Calculated properties

1. Y₅PtTe₄ (space group Fmmm), Lu_Y (next to 6 Te), substituted fraction x = 1/15: r²SCAN average DOS within approximately ±0.4 eV of the Fermi level 0.561 states/eV per atom
2. TaMoS₂Te₂ (space group P3m1): rVV10 average DOS within approximately ±0.4 eV of the Fermi level 0.555 states/eV per atom, spin polarisation of the electronic states near the Fermi level -2.91 %, highest spin moment of any atom 0.213 μ_B
3. Pd₉AgSn₂ (space group P4/mmm), Cu_Pd (site 2 of 4), substituted fraction x = 1/18: PBEsol average DOS within approximately ±0.4 eV of the Fermi level 0.698 states/eV per atom
4. barium hexafluoridorhodate(IV) (BaRhF₆) (space group R-3m), Cl_F, substituted fraction x = 1/18: HSE06 average DOS within approximately ±0.4 eV of the Fermi level 0.000 states/eV per atom, M_tot per cell 3 μ_B, highest spin moment of any atom 0.676 μ_B
5. WRh₃ (space group P6₃/mmc), Ir_W, substituted fraction x = 1/6: HSE06 average DOS within approximately ±0.4 eV of the Fermi level 0.677 states/eV per atom
6. HfMoO4 (space group Cmmm), neutral O vacancy (next to 1 Hf and 2 Mo), 24-atom cell: LDA average DOS within approximately ±0.4 eV of the Fermi level 0.788 states/eV per atom, M_tot per cell 0.001 μ_B, highest spin moment of any atom 0.000 μ_B
7. Ta₄Ru₃RhGa₂Al₂ (space group Imm2): PBEsol (remark: doubtful: it relaxed to a cell whose proportions differ from the given one's by over 8%) average DOS within approximately ±0.4 eV of the Fermi level 0.492 states/eV per atom, Hill shear modulus 69.40 GPa, Young's modulus (Voigt–Reuss–Hill average) 188.4 GPa, highest phonon frequency at q = 0 for the cell used in the calculation 356.4 cm-1, energy relative to the composition-weighted average of Ta₂Rh₂GaAl and Ta₂Ru₂GaAl in their P-6m2 forms -10.61 meV per atom, Poisson's ratio (Hill) 0.357
8. PdZn₅ (space group P-62m), V_Pd[0], 36-atom supercell: mBEEF average DOS within approximately ±0.4 eV of the Fermi level 0.249 states/eV per atom
9. MnIr₂Al₃ (space group P4/mmm), Hg_Al (8-fold site), substituted fraction x = 1/12: r2SCAN+rVV10 average DOS within approximately ±0.4 eV of the Fermi level 0.358 states/eV per atom, spin polarisation of the electronic states near the Fermi level -22.88 %, M_tot per cell 11.52 μ_B, highest spin moment of any atom 3.113 μ_B
10. SrCuGa₆ (space group P4/mmm): BEEF-vdW average DOS within approximately ±0.4 eV of the Fermi level 0.246 states/eV per atom
11. Co₂AgAl (space group P-6m2), Zn_Ag, substituted fraction x = 1/9: r²SCAN average DOS within approximately ±0.4 eV of the Fermi level 0.555 states/eV per atom
12. Zr₅Sb₃Se (space group P6₃/mcm): vdW-DF-cx average DOS within approximately ±0.4 eV of the Fermi level 0.605 states/eV per atom